r2SCAN meta-GGA run on Sc3 Zr1 (110) (P4/mmm, tetragonal), 9.0 Å slab finished: mean distance to the nearest neighbour = 3.059 Å, distance between the film's outermost nuclei = 6.731 Å, shortest distance between two atoms = 2.997 Å
r2SCAN meta-GGA run on Cu1 Hf1 Pd1 (P4/nmm, tetragonal), neutral Pd_Hf center, 24 atoms per supercell finished: mean outward shift of the defect site's first shell of neighbours = -0.019 Å, largest shift of a host atom = 0.056 Å
r2SCAN meta-GGA run on Au4 Cu4 Ge1 (001) (I4/mmm, tetragonal), 3.8 Å slab finished: mean distance to the nearest neighbour = 2.572 Å, distance between the film's outermost nuclei = 2.022 Å, shortest distance between two atoms = 2.444 Å
r2SCAN meta-GGA run on Ge1 Sb1 Te3, P_Sb center in a sheet, substitution level 1/8 finished: work function = 5.0 eV
HSEsol run on Ca1 Cu1 P2, (100) thin film, around 10 Å in thickness, indices relative to the ordered structure's axes, outermost Ca exchanged for La finished: calculated band gap = 0.0 eV
HSEsol+SOC run on Bi1 C2 Sb3 Y8 (Amm2, orthorhombic) finished: calculated band gap = 0.0 eV
r2SCAN meta-GGA run on Au3 Cu5 In1 (Imm2, orthorhombic) finished: formation energy = 0.0 eV/atom
HSE06 hybrid DFT run on Ag1 O2 Sr1 (P4/mmm, tetragonal), neutral V_Sr center, 32 atoms per supercell finished: density of states within about 0.4 eV of the Fermi level = 0.172 states/eV per atom
mBEEF run on Ni2 Sb1 Sn1 (P6̄m2, hexagonal), neutral V_Ni center, 32-atom supercell, elemental reference states (remark: doubtful: it includes the strain energy of another functional's geometry) finished: formation energy = 1.2 eV
r2SCAN meta-GGA run on iridium finished: density of states within about 0.4 eV of the Fermi level = 0.901 states/eV per atom
HSE06 hybrid DFT run on Ag6 Mg7 Rh2 Sc1 (I4mm, tetragonal) finished: density of states within about 0.4 eV of the Fermi level = 0.280 states/eV per atom, energy of mixing from Sc4RhAg3 and Mg4RhAg3 in the P4/mmm structure = -29.58 meV/atom
r2SCAN meta-GGA run on Al8 C3 N4 (R3̄m, rhombohedral), Cu_Al center (next to 1 C and 3 N), substitution level 1/24 finished: density of states within about 0.4 eV of the Fermi level = 0.163 states/eV per atom, spin polarisation near the Fermi level = -23.53 %, net spin moment of the cell = 1.505 μB, largest spin moment on one atom = 0.469 μB